CuZr2O5 (P-1); r2SCAN meta-GGA; V/N 11.3 Å3/atom